Calculated properties

DFT (PBEsol) predicts that Co₅Pd (space group P3̄m1, #164) has an average DOS within approximately ±0.4 eV of the Fermi level of 0.966 states/eV per atom, a spin polarization near the Fermi level of -51.10 % and a largest atomic spin magnetic moment of 1.803 Bohr magnetons. DFT (PBEsol) gives CuNi₂O₃ (space group C2/m, #12) an average DOS within approximately ±0.4 eV of the Fermi level of 0.460 states/eV per atom, a spin polarization near the Fermi level of -9.88 % and a largest atomic spin magnetic moment of 1.211 Bohr magnetons. DFT (PBE) predicts that In₈Te₃Se₂S₃ (space group P4mm, #99) has an average DOS within approximately ±0.4 eV of the Fermi level of 0.453 states/eV per atom. DFT (r2SCAN) predicts that HfZrN₂ (space group C2/m, #12) (R3̄m-type ordering) has an average DOS within approximately ±0.4 eV of the Fermi level of 0.295 states/eV per atom and an energy per atom referenced to the C2 atomic arrangement of -6.300 meV atom⁻¹. DFT (PBE) predicts that Sc₂TaNbN₄ (space group P3m1, #156) (+2.4% (112̄0) biaxial strain, out-of-plane dimension fixed) has an average DOS within approximately ±0.4 eV of the Fermi level of 0.141 states/eV per atom and a mean biaxial stress (tension positive) of 13.69 GPa. vdW-DF gives Ir₅Ni₃Ge₄ (space group Pmm2, #25) an average DOS within approximately ±0.4 eV of the Fermi level of 0.581 states/eV per atom. DFT (PBE) gives MoV₃O₈ (space group Cm, #8) (at 6 gigapascals) an average DOS within approximately ±0.4 eV of the Fermi level of 0.423 states/eV per atom. DFT (r2SCAN) predicts that Co₃NiSi₈ (space group I4/mmm, #139) (+0.75% strain applied along the [110] axis) has an average DOS within approximately ±0.4 eV of the Fermi level of 0.259 states/eV per atom. SCAN predicts that HfZr2NbO8 (space group Pmm2) (remark: doubtful) has an average DOS within approximately ±0.4 eV of the Fermi level of 0.255 states/eV per atom. DFT (LDA) gives Si₇C₆Ge (space group R3m, #160) (at 8 gigapascals) (remark: doubtful: the k-mesh, or the interpolation on it, may be too coarse) an average DOS within approximately ±0.4 eV of the Fermi level of 0.140 states/eV per atom. DFT (LDA) gives face-centered cubic Co (spin-restricted) an average DOS within approximately ±0.4 eV of the Fermi level of 2.079 states/eV per atom and a total energy with respect to the ferromagnetically initialised solution of 54.73 meV per Co atom. SCAN gives HfZrTi₂Ge₂Si₆ (space group C2, #5) an average DOS within approximately ±0.4 eV of the Fermi level of 0.339 states/eV per atom. DFT (PBEsol) gives TiNbN₂ (space group C2/m, #12) (-2% (001) biaxial strain) an average DOS within approximately ±0.4 eV of the Fermi level of 0.420 states/eV per atom, an E(ε) − E(0) of 14.12 meV atom⁻¹ and a mean biaxial stress (tension positive) of -11.41 GPa. DFT (LDA) gives HfTi2TaO8 (space group Cmmm) (remark: doubtful) an average DOS within approximately ±0.4 eV of the Fermi level of 0.381 states/eV per atom. BLYP predicts that Hf₈C₃N₃ (space group Cm, #8) (ordered, space group Cm, 67% unlike pairs) has an average DOS within approximately ±0.4 eV of the Fermi level of 0.440 states/eV per atom. DFT (LDA) predicts that Na₅LiSe₆ (space group P6̄2m, #189) has an average DOS within approximately ±0.4 eV of the Fermi level of 0.369 states/eV per atom. DFT (PBEsol) predicts that Fe₂CoPt (space group Amm2, #38) has an average DOS within approximately ±0.4 eV of the Fermi level of 1.006 states/eV per atom, a spin polarization near the Fermi level of -55.10 % and a largest atomic spin magnetic moment of 2.818 Bohr magnetons. DFT (PBEsol) predicts that Sn₅Cu₃O₈ (space group P4mm, #99) (-1.5% (001) biaxial strain) has an average DOS within approximately ±0.4 eV of the Fermi level of 0.270 states/eV per atom. revTPSS predicts that HfNb₅CN₅ (space group P3m1, #156) (at 8 gigapascals) has an average DOS within approximately ±0.4 eV of the Fermi level of 0.391 states/eV per atom. DFT (PBEsol) predicts that RuCoNi₂Si₈ (space group P2/m, #10) has an average DOS within approximately ±0.4 eV of the Fermi level of 0.292 states/eV per atom. DFT (PBE) gives Hf₃Pt₂Si₃ (space group Cmcm, #63) an average DOS within approximately ±0.4 eV of the Fermi level of 0.404 states/eV per atom. RPBE predicts that Be₂NiAgAl₂ (space group Pm, #6) (at 12 gigapascals) has an average DOS within approximately ±0.4 eV of the Fermi level of 0.296 states/eV per atom. DFT (r2SCAN) gives LuBa₂Cu₃O₆ (space group P4/mmm, #123) (+0.8% strain applied along the [001] axis) (remark: doubtful) an average DOS within approximately ±0.4 eV of the Fermi level of 0.223 states/eV per atom. DFT (r2SCAN) gives Si₈Ge₃C₃Sn₂ (space group P3m1, #156) an average DOS within approximately ±0.4 eV of the Fermi level of 0.165 states/eV per atom. DFT (PBEsol) predicts that CuFe₂Co₂Ni₇ (space group P4̄m2, #115) has an average DOS within approximately ±0.4 eV of the Fermi level of 0.992 states/eV per atom, a spin polarization near the Fermi level of -54.74 % and a largest atomic spin magnetic moment of 2.624 Bohr magnetons. DFT (PBEsol) gives Ta₃Si (space group P4₂/n, #86) an average DOS within approximately ±0.4 eV of the Fermi level of 0.590 states/eV per atom. MS2 gives NbSiC₂ (space group P3m1, #156) (+1.2% strain applied along the [0001] axis) an average DOS within approximately ±0.4 eV of the Fermi level of 0.210 states/eV per atom. r2SCAN+rVV10 predicts that CoAgCuAl (space group I4̄m2, #119) has an average DOS within approximately ±0.4 eV of the Fermi level of 0.400 states/eV per atom and a largest atomic spin magnetic moment of 1.782 Bohr magnetons. DFT (PBE) gives Hf₂Zr₃Se₁₀ (space group C2/m, #12) (-0.75% strain applied along the [010] axis) (remark: doubtful) an average DOS within approximately ±0.4 eV of the Fermi level of 0.335 states/eV per atom. LAK predicts that Pd₈Ge₃Si (space group Pmm2, #25) (at the lattice parameters of Ni₈Ge₃Si) has an average DOS within approximately ±0.4 eV of the Fermi level of 0.295 states/eV per atom. DFT (PBE) gives TaNbC (space group P3m1, #156) an average DOS within approximately ±0.4 eV of the Fermi level of 0.375 states/eV per atom. DFT (PBEsol) predicts that VNbO₄ (space group I4₁md, #109) (spin-restricted) has an average DOS within approximately ±0.4 eV of the Fermi level of 0.659 states/eV per atom.